First-principles data

α-cristobalite SiO2(101) with 4.9 single silanols per nm², C atom (in C10H16, which has no bond to the surface; bonded to 3 H and C; one of 5 alike) of reacted Sr(C5Me5)2 (split into C10H15Sr (on O) and C10H16 (with H from the slab, with no bond to the surface)), coverage 0.61 per nm²; r²SCAN ΔSCF on r²SCAN+rVV10 geometries (remark: not checked against measurements; other products may be lower); core-level C 1s binding-energy shift (relative to C bonded to 3 H and C in gaseous Sr(C5Me5)2) 0.12 eV; initial-state part of the C 1s shift (relative to C bonded to 3 H and C in gaseous Sr(C5Me5)2) 0.51 eV; final-state (screening) part of the C 1s shift (relative to C bonded to 3 H and C in gaseous Sr(C5Me5)2) -0.39 eV